Computed values

When an isolated pair of neutral Si and Ir atoms (lowest electronic state found, spin-unrestricted) is calculated with scalar-relativistic r²SCAN, the ⟨S²⟩(R = 0.6 Å) is 3.76, the ⟨S²⟩(R = 0.7 Å) is 3.76, the ⟨S²⟩(R = 0.8 Å) is 3.76, the ⟨S²⟩(R = 0.9 Å) is 3.76, the ⟨S²⟩(R = 1 Å) is 0.78 and the ⟨S²⟩(R = 1.1 Å) is 0.75.
When the Ge + Pt system (two neutral atoms in free space) (lowest-energy spin-unrestricted solution found) is calculated with scalar-relativistic r²SCAN, the ⟨S²⟩(R = 0.8 Å) is 2.01, the ⟨S²⟩(R = 0.9 Å) is 2.01, the ⟨S²⟩(R = 1 Å) is 2.01, the ⟨S²⟩(R = 1.1 Å) is 2.01, the ⟨S²⟩(R = 1.2 Å) is 0.00 and the ⟨S²⟩(R = 1.3 Å) is 0.00.
When an isolated pair of neutral Mg and Sr atoms (lowest electronic state found, spin-unrestricted) is calculated with scalar-relativistic r²SCAN, the ⟨S²⟩(R = 1.1 Å) is 2.10, the ⟨S²⟩(R = 1.2 Å) is 2.02, the ⟨S²⟩(R = 1.3 Å) is 2.03, the ⟨S²⟩(R = 1.4 Å) is 2.03, the ⟨S²⟩(R = 1.5 Å) is 2.03 and the ⟨S²⟩(R = 1.6 Å) is 2.04.
When the Mg + Rb system (two neutral atoms in free space) (lowest-energy spin-unrestricted solution found) is calculated with scalar-relativistic r²SCAN, the ⟨S²⟩(R = 1.1 Å) is 0.85, the ⟨S²⟩(R = 1.2 Å) is 0.82, the ⟨S²⟩(R = 1.3 Å) is 0.81, the ⟨S²⟩(R = 1.4 Å) is 0.80, the ⟨S²⟩(R = 1.5 Å) is 0.79 and the ⟨S²⟩(R = 1.6 Å) is 0.79.
We ran scalar-relativistic r²SCAN on the Ni + Br system (two neutral atoms in free space) (lowest-energy spin-unrestricted solution found) and found that its ⟨S²⟩(R = 1.2 Å) is 0.75, its ⟨S²⟩(R = 1.3 Å) is 0.75, its ⟨S²⟩(R = 1.4 Å) is 0.76, its ⟨S²⟩(R = 1.5 Å) is 0.76, its ⟨S²⟩(R = 1.6 Å) is 0.76 and its ⟨S²⟩(R = 1.8 Å) is 0.77.
We ran scalar-relativistic r²SCAN on an isolated pair of neutral Ti and W atoms (lowest electronic state found, spin-unrestricted) and found that its ⟨S²⟩(R = 0.7 Å) is 0.00, its ⟨S²⟩(R = 0.8 Å) is 0.00, its ⟨S²⟩(R = 0.9 Å) is 0.00, its ⟨S²⟩(R = 1 Å) is 0.00, its ⟨S²⟩(R = 1.1 Å) is 0.00 and its ⟨S²⟩(R = 1.2 Å) is 0.00.
When an isolated pair of neutral Se atoms (lowest electronic state found, spin-unrestricted) is calculated with scalar-relativistic r²SCAN, the ⟨S²⟩(R = 2 Å) is 2.01.
We ran scalar-relativistic r²SCAN on the F + Ni system (two neutral atoms in free space) (lowest-energy spin-unrestricted solution found) and found that its ⟨S²⟩(R = 1.5 Å) is 0.92.
We ran scalar-relativistic r²SCAN on the He + Cd system (two neutral atoms in free space) (lowest-energy spin-unrestricted solution found) and found that its ⟨S²⟩(R = 1.3 Å) is 0.00, its ⟨S²⟩(R = 1.4 Å) is 0.00, its ⟨S²⟩(R = 1.5 Å) is 0.00, its ⟨S²⟩(R = 1.6 Å) is 0.00, its ⟨S²⟩(R = 1.8 Å) is 0.00 and its ⟨S²⟩(R = 2 Å) is 0.00.
We ran scalar-relativistic r²SCAN on the Ba + Bi system (two neutral atoms in free space) (lowest-energy spin-unrestricted solution found) and found that its ⟨S²⟩(R = 0.9 Å) is 8.76, its ⟨S²⟩(R = 1 Å) is 0.75, its ⟨S²⟩(R = 1.1 Å) is 0.75, its ⟨S²⟩(R = 1.2 Å) is 0.75, its ⟨S²⟩(R = 1.3 Å) is 0.75 and its ⟨S²⟩(R = 1.4 Å) is 0.75.
We ran scalar-relativistic r²SCAN on the F + Br system (two neutral atoms in free space) (lowest-energy spin-unrestricted solution found) and found that its ⟨S²⟩(R = 0.15 Å) is 2.00, its ⟨S²⟩(R = 0.2 Å) is 2.00, its ⟨S²⟩(R = 0.25 Å) is 0.00, its ⟨S²⟩(R = 0.3 Å) is 0.00, its ⟨S²⟩(R = 0.35 Å) is 0.00 and its ⟨S²⟩(R = 0.4 Å) is 0.00.
We ran scalar-relativistic r²SCAN on the Na + Lu system (two neutral atoms in free space) (lowest-energy spin-unrestricted solution found) and found that its ⟨S²⟩(R = 0.6 Å) is 0.00, its ⟨S²⟩(R = 0.7 Å) is 2.00, its ⟨S²⟩(R = 0.8 Å) is 1.00, its ⟨S²⟩(R = 0.9 Å) is 1.01, its ⟨S²⟩(R = 1 Å) is 1.01 and its ⟨S²⟩(R = 1.1 Å) is 1.01.
When an isolated pair of neutral N and Ni atoms (lowest electronic state found, spin-unrestricted) is calculated with scalar-relativistic r²SCAN, the ⟨S²⟩(R = 0.4 Å) is 0.77, the ⟨S²⟩(R = 0.45 Å) is 3.76, the ⟨S²⟩(R = 0.5 Å) is 3.75, the ⟨S²⟩(R = 0.6 Å) is 3.75, the ⟨S²⟩(R = 0.7 Å) is 3.75 and the ⟨S²⟩(R = 0.8 Å) is 3.75.
When the O + I system (two neutral atoms in free space) (lowest-energy spin-unrestricted solution found) is calculated with scalar-relativistic r²SCAN, the ⟨S²⟩(R = 0.2 Å) is 0.75, the ⟨S²⟩(R = 0.25 Å) is 0.75, the ⟨S²⟩(R = 0.3 Å) is 0.75, the ⟨S²⟩(R = 0.35 Å) is 0.75, the ⟨S²⟩(R = 0.4 Å) is 0.75 and the ⟨S²⟩(R = 0.45 Å) is 0.75.
We ran scalar-relativistic r²SCAN on the F + Sb system (two neutral atoms in free space) (lowest-energy spin-unrestricted solution found) and found that its ⟨S²⟩(R = 1.1 Å) is 2.01, its ⟨S²⟩(R = 1.2 Å) is 2.01, its ⟨S²⟩(R = 1.3 Å) is 2.01, its ⟨S²⟩(R = 1.4 Å) is 2.01, its ⟨S²⟩(R = 1.5 Å) is 2.01 and its ⟨S²⟩(R = 1.6 Å) is 2.01.
When the Ru + W system (two neutral atoms in free space) (lowest-energy spin-unrestricted solution found) is calculated with scalar-relativistic r²SCAN, the ⟨S²⟩(R = 1.4 Å) is 2.01, the ⟨S²⟩(R = 1.5 Å) is 2.01, the ⟨S²⟩(R = 1.6 Å) is 2.02, the ⟨S²⟩(R = 1.8 Å) is 2.10 and the ⟨S²⟩(R = 2 Å) is 2.18.
When the Cr + Nb system (two neutral atoms in free space) (lowest-energy spin-unrestricted solution found) is calculated with scalar-relativistic r²SCAN, the ⟨S²⟩(R = 0.6 Å) is 0.75, the ⟨S²⟩(R = 0.7 Å) is 0.76, the ⟨S²⟩(R = 0.8 Å) is 0.76, the ⟨S²⟩(R = 0.9 Å) is 0.75, the ⟨S²⟩(R = 1 Å) is 0.75 and the ⟨S²⟩(R = 1.1 Å) is 0.75.
When the Mg + Kr system (two neutral atoms in free space) (lowest-energy spin-unrestricted solution found) is calculated with scalar-relativistic r²SCAN, the ⟨S²⟩(R = 1.1 Å) is 0.00, the ⟨S²⟩(R = 1.2 Å) is 0.00, the ⟨S²⟩(R = 1.3 Å) is 0.00, the ⟨S²⟩(R = 1.4 Å) is 0.00, the ⟨S²⟩(R = 1.5 Å) is 0.00 and the ⟨S²⟩(R = 1.6 Å) is 0.00.
We ran scalar-relativistic r²SCAN on the Mg + Pd system (two neutral atoms in free space) (lowest-energy spin-unrestricted solution found) and found that its ⟨S²⟩(R = 1.8 Å) is 0.00, its ⟨S²⟩(R = 2 Å) is 0.00 and its ⟨S²⟩(R = 2.2 Å) is 0.00.
When the K + As system (two neutral atoms in free space) (lowest-energy spin-unrestricted solution found) is calculated with scalar-relativistic r²SCAN, the ⟨S²⟩(R = 0.5 Å) is 6.01, the ⟨S²⟩(R = 0.6 Å) is 6.01, the ⟨S²⟩(R = 0.7 Å) is 6.01, the ⟨S²⟩(R = 0.8 Å) is 2.01, the ⟨S²⟩(R = 0.9 Å) is 0.00 and the ⟨S²⟩(R = 1 Å) is 0.00.
We ran scalar-relativistic r²SCAN on the C + Nb system (two neutral atoms in free space) (lowest-energy spin-unrestricted solution found) and found that its ⟨S²⟩(R = 0.9 Å) is 3.76, its ⟨S²⟩(R = 1 Å) is 0.99, its ⟨S²⟩(R = 1.1 Å) is 0.84, its ⟨S²⟩(R = 1.2 Å) is 0.82, its ⟨S²⟩(R = 1.3 Å) is 0.84 and its ⟨S²⟩(R = 1.4 Å) is 0.90.
We ran scalar-relativistic r²SCAN on the Ne + Au system (two neutral atoms in free space) (lowest-energy spin-unrestricted solution found) and found that its ⟨S²⟩(R = 2 Å) is 0.75, its ⟨S²⟩(R = 2.2 Å) is 0.75, its ⟨S²⟩(R = 2.4 Å) is 0.75, its ⟨S²⟩(R = 2.6 Å) is 0.75 and its ⟨S²⟩(R = 2.8 Å) is 0.75.
When an isolated pair of neutral Ge and Sr atoms (lowest electronic state found, spin-unrestricted) is calculated with scalar-relativistic r²SCAN, the ⟨S²⟩(R = 0.3 Å) is 2.00, the ⟨S²⟩(R = 0.35 Å) is 2.01, the ⟨S²⟩(R = 0.4 Å) is 2.01, the ⟨S²⟩(R = 0.45 Å) is 2.01, the ⟨S²⟩(R = 0.5 Å) is 2.01 and the ⟨S²⟩(R = 0.6 Å) is 6.01.
We ran scalar-relativistic r²SCAN on the P + Mn system (two neutral atoms in free space) (lowest-energy spin-unrestricted solution found) and found that its ⟨S²⟩(R = 0.2 Å) is 2.01, its ⟨S²⟩(R = 0.25 Å) is 0.00, its ⟨S²⟩(R = 0.3 Å) is 0.00, its ⟨S²⟩(R = 0.35 Å) is 0.00, its ⟨S²⟩(R = 0.4 Å) is 0.00 and its ⟨S²⟩(R = 0.45 Å) is 2.01.
When a single gas-phase pair of neutral Ag atoms (lowest-energy spin-unrestricted solution found) is calculated with scalar-relativistic r²SCAN, the ⟨S²⟩(R = 1.4 Å) is 0.00, the ⟨S²⟩(R = 1.5 Å) is 0.00, the ⟨S²⟩(R = 1.6 Å) is 0.00, the ⟨S²⟩(R = 1.8 Å) is 0.00, the ⟨S²⟩(R = 2 Å) is 0.00 and the ⟨S²⟩(R = 2.2 Å) is 0.00.
We ran scalar-relativistic r²SCAN on the I + Bi system (two neutral atoms in free space) (lowest-energy spin-unrestricted solution found) and found that its ⟨S²⟩(R = 0.9 Å) is 2.02, its ⟨S²⟩(R = 1 Å) is 2.02, its ⟨S²⟩(R = 1.1 Å) is 2.02, its ⟨S²⟩(R = 1.2 Å) is 2.02, its ⟨S²⟩(R = 1.3 Å) is 2.01 and its ⟨S²⟩(R = 1.4 Å) is 2.01.
When the As + Br system (two neutral atoms in free space) (lowest-energy spin-unrestricted solution found) is calculated with scalar-relativistic r²SCAN, the ⟨S²⟩(R = 2 Å) is 2.01 and the ⟨S²⟩(R = 2.2 Å) is 2.01.
When the Ar + Co system (two neutral atoms in free space) (lowest-energy spin-unrestricted solution found) is calculated with scalar-relativistic r²SCAN, the ⟨S²⟩(R = 1.1 Å) is 0.75, the ⟨S²⟩(R = 1.2 Å) is 0.76, the ⟨S²⟩(R = 1.3 Å) is 0.76, the ⟨S²⟩(R = 1.4 Å) is 0.76, the ⟨S²⟩(R = 1.5 Å) is 0.79 and the ⟨S²⟩(R = 1.6 Å) is 0.89.
We ran scalar-relativistic r²SCAN on the W + Bi system (two neutral atoms in free space) (lowest-energy spin-unrestricted solution found) and found that its ⟨S²⟩(R = 0.45 Å) is 1.76, its ⟨S²⟩(R = 0.5 Å) is 0.75, its ⟨S²⟩(R = 0.6 Å) is 0.75, its ⟨S²⟩(R = 0.7 Å) is 0.75, its ⟨S²⟩(R = 0.8 Å) is 0.75 and its ⟨S²⟩(R = 0.9 Å) is 0.75.
When an isolated pair of neutral O and V atoms (lowest electronic state found, spin-unrestricted) is calculated with scalar-relativistic r²SCAN, the ⟨S²⟩(R = 0.4 Å) is 0.75, the ⟨S²⟩(R = 0.45 Å) is 0.75, the ⟨S²⟩(R = 0.5 Å) is 0.75, the ⟨S²⟩(R = 0.6 Å) is 3.75, the ⟨S²⟩(R = 0.7 Å) is 3.75 and the ⟨S²⟩(R = 0.8 Å) is 3.75.
We ran scalar-relativistic r²SCAN on the O + Ga system (two neutral atoms in free space) (lowest-energy spin-unrestricted solution found) and found that its ⟨S²⟩(R = 0.125 Å) is 0.75, its ⟨S²⟩(R = 0.15 Å) is 0.75, its ⟨S²⟩(R = 0.2 Å) is 0.75, its ⟨S²⟩(R = 0.25 Å) is 0.75, its ⟨S²⟩(R = 0.3 Å) is 0.75 and its ⟨S²⟩(R = 0.35 Å) is 0.75.
We ran scalar-relativistic r²SCAN on the Co + Sb system (two neutral atoms in free space) (lowest-energy spin-unrestricted solution found) and found that its ⟨S²⟩(R = 0.7 Å) is 2.01, its ⟨S²⟩(R = 0.8 Å) is 2.01, its ⟨S²⟩(R = 0.9 Å) is 0.00, its ⟨S²⟩(R = 1 Å) is 2.01, its ⟨S²⟩(R = 1.1 Å) is 2.06 and its ⟨S²⟩(R = 1.2 Å) is 2.08.